Calculated properties

We ran r2SCAN+rVV10 on the reaction Hf* + F* + Hacnac(g) → Hf(acnac)* + HF(g) (acnac = 4-iminopent-2-en-2-olate) at a top Hf atom (originally bonded to already come out onto the surface, 6.3 Å from its site, and has 6 F) on F-terminated m-HfO$_2$(-111) (18.3 F nm⁻²) (rebuilt surface geometry, in-plane cell area 1.31 nm²) (remark: not checked against measurements; the surface has many rebuilt forms, and lower ones may exist; the surface is metastable, as it has a lower form) and found that its ligand uptake energy (negative = exothermic) is -0.87 eV.
When the reaction Zr* + F* + HCOOH(g) → Zr(HCOO)* + HF(g) at a top Zr atom (originally bonded to 6 F) on β-ZrF$_4$ (-111) facet (periodic surface cell, 1.80 nm² in area) is calculated with r2SCAN+rVV10 (remark: not checked against measurements), the ligand uptake energy (negative = exothermic) is 0.06 eV.